DFT results

r²SCAN+rVV10 predicts that the reaction Hf(MeCp)2Me(OMe) → C14H19HfO* + H* (by C-H scission; Hf(MeCp)2Me(OMe) = methoxo(methyl)bis(methylcyclopentadienyl)hafnium) at a full inhibitor layer of trimethoxy(propyl)silane (bound by Si(nPr)(OMe)3 → SiC6H15O3* + ½ H2; 1.9 per nm²), less one molecule per cell, on bare Ru(0001) (1.57 nm² cell) (remark: an unconfirmed saddle; other bonds change too) has a q_Bader of the reacting C atom at the transition state of -0.49 e and a q_Bader of the reacting H atom at the transition state of -0.06 e.